Relaxed structures from a DFT study of C2H6 adsorbed on fluorinated rutile SnO2(110), with 4.7 terminal F and 4.7 bridging F per nm²

They can include metastable forms and reference structures, such as a clean host or a free molecule. Learned potentials proposed many of the starting structures, and made any amorphous part.

A slab (C2F24H6O84Sn48), relaxed in r2SCAN+rVV10 with the first 78 atoms held:
164
Lattice="11.7086 0 0 4.0184 10.9974 0 0 0 35" pbc="T T F"
F 2.622 1.834 5.001
F 5.241 3.667 5.001
F 7.865 5.499 5.001
F 10.487 7.33 5.001
F 13.108 9.16 5.001
F 4.019 10.996 5
F 7.162 0.92 5.77
F 9.783 2.751 5.77
F 12.404 4.586 5.769
F 3.317 6.419 5.77
F 5.939 8.251 5.77
F 8.559 10.085 5.769
Sn 11.705 0.003 6.897
Sn 2.618 1.837 6.897
Sn 5.239 3.67 6.898
Sn 7.86 5.502 6.898
Sn 10.481 7.336 6.897
Sn 13.102 9.168 6.897
O 9.626 0.186 7.003
O 4.697 1.655 7.011
O 12.247 2.019 7.004
O 7.318 3.487 7.01
O 3.159 3.853 7.006
O 9.939 5.321 7.011
O 5.781 5.686 7.006
O 12.559 7.154 7.012
O 8.402 7.519 7.005
O 3.473 8.987 7.01
O 11.023 9.352 7.005
O 6.094 10.82 7.011
Sn 5.851 0.004 7.1
Sn 8.472 1.837 7.101
Sn 11.093 3.67 7.098
Sn 13.714 5.503 7.1
Sn 4.627 7.336 7.1
Sn 7.248 9.169 7.099
O 7.161 0.921 8.353
O 9.782 2.755 8.352
O 12.402 4.587 8.352
O 3.316 6.42 8.352
O 5.937 8.254 8.352
O 8.558 10.087 8.352
O 11.704 0.006 8.982
O 2.617 1.838 8.983
O 5.239 3.671 8.984
O 7.86 5.503 8.984
O 10.481 7.336 8.983
O 13.102 9.17 8.983
Sn 1.308 0.92 10.277
Sn 3.929 2.753 10.277
Sn 6.55 4.586 10.278
Sn 9.171 6.419 10.278
Sn 11.792 8.252 10.277
Sn 14.413 10.085 10.277
O 9.217 0.771 10.363
Sn 7.162 0.921 10.416
O 5.106 1.071 10.364
O 11.839 2.604 10.364
Sn 9.783 2.753 10.415
O 7.727 2.903 10.363
O 2.751 4.437 10.364
Sn 12.404 4.586 10.414
O 10.348 4.736 10.364
O 5.373 6.27 10.362
Sn 3.317 6.42 10.415
O 12.969 6.569 10.362
O 7.994 8.103 10.363
Sn 5.938 8.252 10.415
O 3.882 8.402 10.363
O 10.614 9.936 10.362
Sn 8.559 10.085 10.415
O 6.503 10.235 10.362
O 11.706 0.004 11.594
O 2.618 1.837 11.595
O 5.239 3.671 11.595
O 7.86 5.504 11.595
O 10.482 7.336 11.595
O 13.102 9.169 11.594
O 7.161 0.922 12.454
O 9.781 2.754 12.454
O 12.403 4.588 12.453
O 3.316 6.421 12.453
O 5.937 8.253 12.454
O 8.559 10.086 12.454
Sn 11.706 0.006 13.633
Sn 2.617 1.837 13.634
Sn 5.239 3.671 13.632
Sn 7.86 5.504 13.633
Sn 10.481 7.337 13.632
Sn 13.102 9.169 13.63
O 9.65 0.154 13.685
O 4.673 1.689 13.688
O 12.27 1.988 13.68
O 7.295 3.521 13.685
O 3.183 3.82 13.685
O 9.916 5.354 13.686
O 5.804 5.653 13.684
O 12.537 7.187 13.685
O 8.425 7.486 13.684
O 3.449 9.021 13.687
O 11.046 9.319 13.683
O 6.071 10.852 13.682
Sn 5.851 0.005 13.772
Sn 8.472 1.838 13.772
Sn 11.093 3.671 13.77
Sn 13.714 5.503 13.77
Sn 4.627 7.337 13.772
Sn 7.248 9.17 13.771
O 7.163 0.92 15.065
O 9.784 2.754 15.065
O 12.404 4.585 15.065
O 3.317 6.418 15.064
O 5.939 8.253 15.066
O 8.559 10.085 15.066
O 11.709 0.012 15.695
O 2.611 1.837 15.697
O 5.239 3.675 15.693
O 7.859 5.505 15.695
O 10.479 7.339 15.695
O 13.097 9.17 15.691
Sn 3.929 2.755 16.941
Sn 6.549 4.588 16.948
Sn 9.169 6.422 16.947
Sn 11.79 8.253 16.949
Sn 14.411 10.085 16.935
O 9.24 0.741 17.042
Sn 1.306 0.923 16.964
O 5.085 1.104 17.037
O 7.702 2.938 17.04
O 2.773 4.406 17.042
O 10.324 4.771 17.039
O 5.396 6.239 17.045
O 12.945 6.604 17.04
O 8.015 8.072 17.046
O 3.857 8.433 17.032
O 10.637 9.904 17.046
O 6.479 10.27 17.045
O 11.861 2.573 17.053
Sn 7.162 0.922 17.152
Sn 9.781 2.756 17.151
Sn 12.403 4.59 17.15
Sn 3.316 6.42 17.15
Sn 5.935 8.255 17.152
Sn 8.558 10.088 17.152
F 2.636 1.841 18.275
F 5.238 3.671 18.275
F 7.861 5.504 18.278
F 10.48 7.336 18.278
F 13.104 9.171 18.273
F 15.715 10.981 18.267
F 7.166 0.923 19.049
F 9.773 2.769 19.05
F 12.397 4.599 19.049
F 3.313 6.424 19.048
F 5.928 8.262 19.05
F 8.555 10.093 19.05
H 12.243 2.131 19.99
H 1.347 0.609 20.449
H 10.529 0.391 20.652
C 0.724 1.432 20.809
C 11.124 0.923 21.397
H 1.312 1.976 21.551
H 10.512 1.748 21.762
H 11.303 0.239 22.228

A slab (C2F24H6O84Sn48), relaxed in r2SCAN+rVV10 with the first 78 atoms held:
164
Lattice="11.7086 0 0 4.0184 10.9974 0 0 0 35" pbc="T T F"
F 2.622 1.834 5.001
F 5.241 3.667 5.001
F 7.865 5.499 5.001
F 10.487 7.33 5.001
F 13.108 9.16 5.001
F 4.019 10.996 5
F 7.162 0.92 5.77
F 9.783 2.751 5.77
F 12.404 4.586 5.769
F 3.317 6.419 5.77
F 5.939 8.251 5.77
F 8.559 10.085 5.769
Sn 11.705 0.003 6.897
Sn 2.618 1.837 6.897
Sn 5.239 3.67 6.898
Sn 7.86 5.502 6.898
Sn 10.481 7.336 6.897
Sn 13.102 9.168 6.897
O 9.626 0.186 7.003
O 4.697 1.655 7.011
O 12.247 2.019 7.004
O 7.318 3.487 7.01
O 3.159 3.853 7.006
O 9.939 5.321 7.011
O 5.781 5.686 7.006
O 12.559 7.154 7.012
O 8.402 7.519 7.005
O 3.473 8.987 7.01
O 11.023 9.352 7.005
O 6.094 10.82 7.011
Sn 5.851 0.004 7.1
Sn 8.472 1.837 7.101
Sn 11.093 3.67 7.098
Sn 13.714 5.503 7.1
Sn 4.627 7.336 7.1
Sn 7.248 9.169 7.099
O 7.161 0.921 8.353
O 9.782 2.755 8.352
O 12.402 4.587 8.352
O 3.316 6.42 8.352
O 5.937 8.254 8.352
O 8.558 10.087 8.352
O 11.704 0.006 8.982
O 2.617 1.838 8.983
O 5.239 3.671 8.984
O 7.86 5.503 8.984
O 10.481 7.336 8.983
O 13.102 9.17 8.983
Sn 1.308 0.92 10.277
Sn 3.929 2.753 10.277
Sn 6.55 4.586 10.278
Sn 9.171 6.419 10.278
Sn 11.792 8.252 10.277
Sn 14.413 10.085 10.277
O 9.217 0.771 10.363
Sn 7.162 0.921 10.416
O 5.106 1.071 10.364
O 11.839 2.604 10.364
Sn 9.783 2.753 10.415
O 7.727 2.903 10.363
O 2.751 4.437 10.364
Sn 12.404 4.586 10.414
O 10.348 4.736 10.364
O 5.373 6.27 10.362
Sn 3.317 6.42 10.415
O 12.969 6.569 10.362
O 7.994 8.103 10.363
Sn 5.938 8.252 10.415
O 3.882 8.402 10.363
O 10.614 9.936 10.362
Sn 8.559 10.085 10.415
O 6.503 10.235 10.362
O 11.706 0.004 11.594
O 2.618 1.837 11.595
O 5.239 3.671 11.595
O 7.86 5.504 11.595
O 10.482 7.336 11.595
O 13.102 9.169 11.594
O 7.162 0.921 12.454
O 9.783 2.753 12.454
O 12.404 4.587 12.453
O 3.317 6.42 12.453
O 5.938 8.252 12.454
O 8.559 10.086 12.454
Sn 11.705 0.005 13.632
Sn 2.618 1.837 13.632
Sn 5.239 3.67 13.631
Sn 7.861 5.504 13.634
Sn 10.481 7.335 13.634
Sn 13.103 9.169 13.631
O 9.65 0.154 13.684
O 4.673 1.688 13.684
O 12.271 1.987 13.685
O 7.295 3.522 13.686
O 3.183 3.82 13.684
O 9.916 5.353 13.681
O 5.805 5.652 13.687
O 12.537 7.187 13.686
O 8.425 7.486 13.682
O 3.45 9.02 13.683
O 11.047 9.318 13.687
O 6.071 10.853 13.684
Sn 5.851 0.004 13.772
Sn 8.472 1.838 13.772
Sn 11.093 3.671 13.77
Sn 13.714 5.503 13.771
Sn 4.627 7.336 13.772
Sn 7.248 9.169 13.771
O 7.161 0.922 15.065
O 9.783 2.756 15.066
O 12.402 4.588 15.066
O 3.316 6.421 15.064
O 5.938 8.253 15.066
O 8.558 10.085 15.066
O 11.706 0.004 15.695
O 2.618 1.837 15.695
O 5.237 3.668 15.692
O 7.865 5.506 15.696
O 10.477 7.332 15.696
O 13.105 9.17 15.692
Sn 1.307 0.921 16.947
Sn 3.928 2.754 16.948
Sn 6.548 4.586 16.938
Sn 11.793 8.254 16.939
Sn 14.414 10.086 16.948
O 9.241 0.738 17.04
O 5.082 1.104 17.043
O 11.861 2.572 17.042
O 7.704 2.936 17.04
O 2.774 4.404 17.04
O 5.394 6.238 17.037
Sn 9.171 6.42 16.962
O 12.947 6.602 17.039
O 8.017 8.07 17.05
O 3.858 8.435 17.043
O 10.638 9.905 17.038
O 6.48 10.267 17.044
O 10.324 4.769 17.052
Sn 7.161 0.921 17.151
Sn 9.782 2.753 17.152
Sn 12.404 4.588 17.152
Sn 3.316 6.42 17.15
Sn 5.938 8.252 17.152
Sn 8.559 10.086 17.152
F 11.705 0.006 18.277
F 2.617 1.837 18.278
F 5.239 3.672 18.274
F 7.844 5.496 18.272
F 10.495 7.345 18.273
F 13.101 9.169 18.274
F 7.163 0.921 19.048
F 9.782 2.742 19.05
F 12.414 4.585 19.05
F 3.317 6.419 19.048
F 8.559 10.091 19.05
F 5.934 8.251 19.05
H 8.518 7.43 19.998
H 9.194 4.98 20.422
H 10.595 6.037 20.579
C 9.612 5.811 20.995
C 8.697 7.029 20.999
H 7.718 6.793 21.419
H 9.12 7.845 21.586
H 9.775 5.442 22.009

A slab (C2F24H6O84Sn48), relaxed in r2SCAN+rVV10 with the first 78 atoms held:
164
Lattice="11.7086 0 0 4.0184 10.9974 0 0 0 35" pbc="T T F"
F 2.622 1.834 5.001
F 5.241 3.667 5.001
F 7.865 5.499 5.001
F 10.487 7.33 5.001
F 13.108 9.16 5.001
F 4.019 10.996 5
F 7.162 0.92 5.77
F 9.783 2.751 5.77
F 12.404 4.586 5.769
F 3.317 6.419 5.77
F 5.939 8.251 5.77
F 8.559 10.085 5.769
Sn 11.705 0.003 6.897
Sn 2.618 1.837 6.897
Sn 5.239 3.67 6.898
Sn 7.86 5.502 6.898
Sn 10.481 7.336 6.897
Sn 13.102 9.168 6.897
O 9.626 0.186 7.003
O 4.697 1.655 7.011
O 12.247 2.019 7.004
O 7.318 3.487 7.01
O 3.159 3.853 7.006
O 9.939 5.321 7.011
O 5.781 5.686 7.006
O 12.559 7.154 7.012
O 8.402 7.519 7.005
O 3.473 8.987 7.01
O 11.023 9.352 7.005
O 6.094 10.82 7.011
Sn 5.851 0.004 7.1
Sn 8.472 1.837 7.101
Sn 11.093 3.67 7.098
Sn 13.714 5.503 7.1
Sn 4.627 7.336 7.1
Sn 7.248 9.169 7.099
O 7.161 0.921 8.353
O 9.782 2.755 8.352
O 12.402 4.587 8.352
O 3.316 6.42 8.352
O 5.937 8.254 8.352
O 8.558 10.087 8.352
O 11.704 0.006 8.982
O 2.617 1.838 8.983
O 5.239 3.671 8.984
O 7.86 5.503 8.984
O 10.481 7.336 8.983
O 13.102 9.17 8.983
Sn 1.308 0.92 10.277
Sn 3.929 2.753 10.277
Sn 6.55 4.586 10.278
Sn 9.171 6.419 10.278
Sn 11.792 8.252 10.277
Sn 14.413 10.085 10.277
O 9.217 0.771 10.363
Sn 7.162 0.921 10.416
O 5.106 1.071 10.364
O 11.839 2.604 10.364
Sn 9.783 2.753 10.415
O 7.727 2.903 10.363
O 2.751 4.437 10.364
Sn 12.404 4.586 10.414
O 10.348 4.736 10.364
O 5.373 6.27 10.362
Sn 3.317 6.42 10.415
O 12.969 6.569 10.362
O 7.994 8.103 10.363
Sn 5.938 8.252 10.415
O 3.882 8.402 10.363
O 10.614 9.936 10.362
Sn 8.559 10.085 10.415
O 6.503 10.235 10.362
O 11.706 0.004 11.594
O 2.618 1.837 11.595
O 5.239 3.671 11.595
O 7.86 5.504 11.595
O 10.482 7.336 11.595
O 13.102 9.169 11.594
O 7.161 0.921 12.454
O 9.782 2.755 12.453
O 12.404 4.588 12.453
O 3.317 6.42 12.453
O 5.938 8.253 12.454
O 8.559 10.086 12.454
Sn 11.705 0.004 13.634
Sn 2.618 1.838 13.631
Sn 5.239 3.671 13.632
Sn 7.86 5.503 13.633
Sn 10.481 7.336 13.631
Sn 13.104 9.17 13.633
O 9.649 0.155 13.68
O 4.674 1.688 13.685
O 12.271 1.986 13.685
O 7.295 3.521 13.685
O 3.184 3.82 13.684
O 9.916 5.353 13.685
O 5.805 5.653 13.685
O 12.537 7.187 13.687
O 8.425 7.486 13.683
O 3.451 9.019 13.682
O 11.047 9.318 13.685
O 6.071 10.853 13.687
Sn 5.851 0.004 13.772
Sn 8.472 1.838 13.771
Sn 11.094 3.67 13.77
Sn 13.715 5.503 13.771
Sn 4.627 7.336 13.771
Sn 7.248 9.169 13.772
O 7.163 0.92 15.066
O 9.784 2.752 15.065
O 12.405 4.585 15.064
O 3.318 6.42 15.065
O 5.938 8.252 15.066
O 8.56 10.084 15.065
O 11.7 0.004 15.697
O 2.619 1.841 15.693
O 5.239 3.672 15.695
O 7.859 5.505 15.696
O 10.476 7.336 15.692
O 13.107 9.176 15.695
Sn 1.309 0.922 16.941
Sn 3.929 2.755 16.948
Sn 6.549 4.588 16.947
Sn 9.17 6.42 16.949
Sn 11.791 8.251 16.935
O 5.082 1.104 17.041
O 11.861 2.572 17.042
O 7.704 2.937 17.039
O 2.776 4.405 17.045
O 10.325 4.77 17.04
O 5.394 6.239 17.046
O 12.945 6.599 17.032
O 8.016 8.07 17.045
O 3.859 8.437 17.045
O 10.638 9.905 17.042
Sn 14.413 10.087 16.964
O 6.483 10.268 17.037
O 9.24 0.739 17.053
Sn 7.16 0.922 17.151
Sn 9.783 2.756 17.151
Sn 12.404 4.587 17.15
Sn 3.315 6.421 17.152
Sn 5.937 8.254 17.152
Sn 8.56 10.085 17.152
F 0.015 0.008 18.275
F 2.618 1.837 18.275
F 5.241 3.67 18.278
F 7.86 5.502 18.278
F 10.484 7.337 18.273
F 13.094 9.148 18.267
F 7.154 0.934 19.05
F 9.777 2.765 19.049
F 12.402 4.59 19.048
F 3.308 6.429 19.049
F 8.564 10.087 19.049
F 5.935 8.259 19.05
H 9.624 0.296 19.993
H 14.461 9.774 20.447
H 11.935 9.55 20.663
C 13.838 10.596 20.811
C 12.533 10.083 21.405
H 10.41 0.143 21.55
H 11.922 10.907 21.773
H 12.717 9.399 22.235

A slab (C2F24H6O84Sn48), relaxed in r2SCAN+rVV10 with the first 78 atoms held:
164
Lattice="11.7086 0 0 4.0184 10.9974 0 0 0 35" pbc="T T F"
F 2.622 1.834 5.001
F 5.241 3.667 5.001
F 7.865 5.499 5.001
F 10.487 7.33 5.001
F 13.108 9.16 5.001
F 4.019 10.996 5
F 7.162 0.92 5.77
F 9.783 2.751 5.77
F 12.404 4.586 5.769
F 3.317 6.419 5.77
F 5.939 8.251 5.77
F 8.559 10.085 5.769
Sn 11.705 0.003 6.897
Sn 2.618 1.837 6.897
Sn 5.239 3.67 6.898
Sn 7.86 5.502 6.898
Sn 10.481 7.336 6.897
Sn 13.102 9.168 6.897
O 9.626 0.186 7.003
O 4.697 1.655 7.011
O 12.247 2.019 7.004
O 7.318 3.487 7.01
O 3.159 3.853 7.006
O 9.939 5.321 7.011
O 5.781 5.686 7.006
O 12.559 7.154 7.012
O 8.402 7.519 7.005
O 3.473 8.987 7.01
O 11.023 9.352 7.005
O 6.094 10.82 7.011
Sn 5.851 0.004 7.1
Sn 8.472 1.837 7.101
Sn 11.093 3.67 7.098
Sn 13.714 5.503 7.1
Sn 4.627 7.336 7.1
Sn 7.248 9.169 7.099
O 7.161 0.921 8.353
O 9.782 2.755 8.352
O 12.402 4.587 8.352
O 3.316 6.42 8.352
O 5.937 8.254 8.352
O 8.558 10.087 8.352
O 11.704 0.006 8.982
O 2.617 1.838 8.983
O 5.239 3.671 8.984
O 7.86 5.503 8.984
O 10.481 7.336 8.983
O 13.102 9.17 8.983
Sn 1.308 0.92 10.277
Sn 3.929 2.753 10.277
Sn 6.55 4.586 10.278
Sn 9.171 6.419 10.278
Sn 11.792 8.252 10.277
Sn 14.413 10.085 10.277
O 9.217 0.771 10.363
Sn 7.162 0.921 10.416
O 5.106 1.071 10.364
O 11.839 2.604 10.364
Sn 9.783 2.753 10.415
O 7.727 2.903 10.363
O 2.751 4.437 10.364
Sn 12.404 4.586 10.414
O 10.348 4.736 10.364
O 5.373 6.27 10.362
Sn 3.317 6.42 10.415
O 12.969 6.569 10.362
O 7.994 8.103 10.363
Sn 5.938 8.252 10.415
O 3.882 8.402 10.363
O 10.614 9.936 10.362
Sn 8.559 10.085 10.415
O 6.503 10.235 10.362
O 11.706 0.004 11.594
O 2.618 1.837 11.595
O 5.239 3.671 11.595
O 7.86 5.504 11.595
O 10.482 7.336 11.595
O 13.102 9.169 11.594
O 7.162 0.921 12.454
O 9.782 2.754 12.454
O 12.403 4.588 12.453
O 3.316 6.421 12.453
O 5.937 8.254 12.453
O 8.558 10.086 12.454
Sn 11.704 0.005 13.63
Sn 2.619 1.839 13.634
Sn 5.238 3.67 13.634
Sn 7.86 5.504 13.632
Sn 10.481 7.337 13.632
Sn 13.102 9.17 13.632
O 9.649 0.154 13.682
O 4.674 1.688 13.682
O 12.271 1.987 13.685
O 7.294 3.522 13.688
O 3.183 3.821 13.68
O 9.916 5.354 13.685
O 5.804 5.653 13.685
O 12.537 7.187 13.686
O 8.425 7.486 13.683
O 3.449 9.02 13.684
O 11.046 9.319 13.684
O 6.071 10.854 13.688
Sn 5.851 0.005 13.771
Sn 8.472 1.838 13.772
Sn 11.093 3.671 13.771
Sn 13.714 5.504 13.77
Sn 4.627 7.336 13.771
Sn 7.248 9.17 13.772
O 7.161 0.92 15.066
O 9.784 2.753 15.065
O 12.405 4.586 15.065
O 3.317 6.418 15.065
O 5.938 8.251 15.064
O 8.56 10.086 15.066
O 11.699 0.006 15.691
O 2.621 1.845 15.695
O 5.232 3.671 15.697
O 7.86 5.508 15.693
O 10.48 7.339 15.695
O 13.101 9.172 15.695
Sn 1.305 0.92 16.936
Sn 6.55 4.588 16.941
Sn 9.17 6.422 16.948
Sn 11.79 8.255 16.947
Sn 14.411 10.087 16.949
O 9.239 0.739 17.045
O 5.081 1.106 17.046
O 11.861 2.574 17.043
Sn 3.927 2.756 16.965
O 7.706 2.937 17.037
O 10.323 4.771 17.04
O 5.394 6.239 17.043
O 12.945 6.604 17.038
O 8.017 8.072 17.045
O 3.858 8.437 17.039
O 10.636 9.905 17.046
O 6.478 10.266 17.032
O 2.773 4.406 17.055
Sn 7.16 0.924 17.152
Sn 9.783 2.755 17.152
Sn 12.402 4.589 17.151
Sn 3.315 6.423 17.15
Sn 5.937 8.253 17.151
Sn 8.556 10.088 17.152
F 11.707 0.006 18.273
F 2.608 1.817 18.268
F 5.258 3.674 18.275
F 7.859 5.503 18.275
F 10.482 7.337 18.278
F 13.101 9.169 18.278
F 9.786 2.757 19.049
F 12.392 4.604 19.049
F 3.308 6.434 19.049
F 5.934 8.257 19.048
F 8.55 10.095 19.05
F 7.159 0.929 19.05
H 3.153 3.975 19.984
H 3.981 2.461 20.441
H 1.459 2.227 20.68
C 3.358 3.283 20.805
C 2.061 2.768 21.413
H 3.953 3.833 21.535
H 1.449 3.592 21.781
H 2.255 2.092 22.247
